First-principles data

We ran DFT-r2SCAN on a pair of substitutional Cu and S atoms on the Ru sublattice of hexagonal Ru (space group P63/mmc, #194) (96-site cell, d = 4.81 Å (sites 4.27 Å apart), no host neighbours in common) (remark: this method missed its lab check on indium's pairs in Cu and Ag) and found that its pair binding energy (positive when binding is favorable) is 0.050 eV.
We ran DFT-r2SCAN on the substitutional-interstitial V-C pair (V on the Cu site) in cubic Cu (space group Fm-3m, #225) (108-site supercell, pair separation 3.06 Å, 3 common host neighbors, C coordinated by 6 Cu) (remark: not checked against measurements) and found that its pair binding energy (positive when binding is favorable) is 0.048 eV.
When the Ti-S pair (Ti on Mo's site and S on Mo's site) in Mo (space group Im-3m) (108-site supercell) is calculated with PBEsol on rescaled r2SCAN geometries (remark: the same calculation in r2SCAN missed its lab check on indium's pairs in Cu and Ag), the Eb of the most stable configuration found (Eb > 0 for attraction) is 0.058 eV.